Simulation summary

| Crystal | Space group | Case | Method | Remark | Result |
|---|---|---|---|---|---|
| TaW5Mo6 | Immm, no. 71 | neutral Mo vacancy (next to 2 Ta and 6 W), periodic cell with 24 atoms | r²SCAN+SOC | - | DOS within ~0.4 eV of E_F 0.477 states/eV per atom |
| Cu2CdSnTe4 | I-42m | - | HSE06 | - | calculated HOMO-LUMO gap 0.749 eV |
| Sc3AlTe6 | R-3, no. 148 | - | r2SCAN | - | compression modulus 39 GPa |
| Pt5PdCu6 | P2/m, no. 10 | Al on the Pt site (next to 8 Cu and 4 Pt), 1/10 substitution | HSE06 | - | DOS within ~0.4 eV of E_F 0.372 states/eV per atom |
| RhAg7 | Fm-3m, no. 225 | neutral Rh vacancy, in the silver-rich limit, using a cell of 32 atoms | PBEsol | - | E_form 1.27 eV |
| PdCuAl2 (110) | Fm-3m, no. 225 | 12.7-Å-thick slab | mTASK | - | DOS within ~0.2 eV of E_F 0.254 states/eV per atom |
| Ba2LaRuO6 | P-1 | Ge substituting for O (site 2 of 3), 1 in 18 | r2SCAN | not the ground state; doubtful: two programs disagree under PBEsol | net magnetic moment of the simulation cell (spin only) 7 μB |
| Cd2AlIn3O8 | R-3m, no. 166 | - | PBEsol | - | G_VRH 51.77 GPa; polycrystalline Young's modulus (Hill) 138.9 GPa; largest normal-mode wavenumber at the simulation cell's Brillouin-zone center 611.8 cm⁻¹; energy of mixing ΔE_mix (reference states: CdIn2O4 and CdAl2O4, both in space group Fd-3m) 27.38 meV per atom; isotropic Poisson ratio (VRH) 0.342; longitudinal sound velocity v_l (polycrystalline) 5.704 km/s |
| SrSiO3 | P-1 | Fe substituting for Si (site 3 of 3), 1 in 6 | B3LYP | - | calculated widest gap in the density of states around E_F 2.714 eV; calculated HOMO-LUMO gap 2.714 eV; net magnetic moment of the simulation cell (spin only) 4 μB; maximum local spin moment 3.072 μB |
| K2TiBr4I2 (001) | C2/m, no. 12 | 18.7-Å-thick slab | MS0 | - | calculated direct band gap 1.881 eV |
| Pb3Sn2S2Se3 | R3m, no. 160 | Br on the S site (next to 6 Pb), dopant: Br, 25% | r2SCAN | - | cell length a 4.271 Å; unit-cell edge length c 53.90 Å; ⟨d_NN⟩ (dopant site, 6-fold coordination) 3.331 Å; lattice volume change on a per-atom basis 3.344 % |
| In4GaP4As | Imm2 | - | PET-OMAD-S (machine-learned potential) | - | volume per atom 24.8 Å³/atom |
| CdIn2GeAs4 (100) | I-42m, no. 121 | 9.0-Å-thick slab | MACE-MPA-0+D3(BJ) (machine-learned potential) | - | surface energy γ 0.98 J/m2 |
| BaCaZn | - | (100) film, around 14 Å in thickness, indices relative to the ordered structure's axes, outermost Ca exchanged for Mg | PBEsol | - | vacuum work function 2.81 eV |
| Sr3Au9Ag2 | C2/m, no. 12 | neutral B in an interstitial position, periodic cell with 28 atoms | HSE06 | - | DOS within ~0.4 eV of E_F 0.271 states/eV per atom |
| Pt6Ni5Si (010) | Cmmm, no. 65 | 11.5-Å-thick slab | r²SCAN+rVV10 | - | surface energy γ 2.64 J/m2 |
| Pb5Sn3SSe7 | Pm, no. 6 | Ga on the Sn site (next to 2 S and 4 Se), 1/6 substitution | HSE06 | - | calculated HOMO-LUMO gap 0.000 eV |
| TiPt9Pd2 | P4/mmm | Ag substituting for Pd, 1 in 4 | r²SCAN+rVV10 | - | substitution energy 0.16 eV |
| RbAlC2O6 | R-3, no. 148 | - | r2SCAN | - | cell length a 4.716 Å; unit-cell edge length c 18.98 Å |
| RuCo4Cu9 | P-6m2 | Rh substituting for Co (site 1 of 2), 25% Rh | LDA | - | DOS within ~0.4 eV of E_F 0.904 states/eV per atom; spin polarisation near the Fermi level -35.64 %; net magnetic moment of the simulation cell (spin only) 4.287 μB; maximum local spin moment 1.426 μB |
| CsRhSeS | R3m, no. 160 | - | PBEsol | doubtful | harmonic mean of the directional hole effective masses 0.912 m_0 |
| TiCuSn4 | P4/mcc, no. 124 | - | PBEsol | - | DOS within ~0.4 eV of E_F 0.625 states/eV per atom |
| NbV5IrAu | Pmm2, no. 25 | - | LDA | - | DOS within ~0.4 eV of E_F 1.125 states/eV per atom |
| CrPd9Au2 | P4/mmm | Zn substituting for Au, 1 in 4 | HSE06 | not the ground state; doubtful | net magnetic moment of the simulation cell (spin only) 9.933 μB |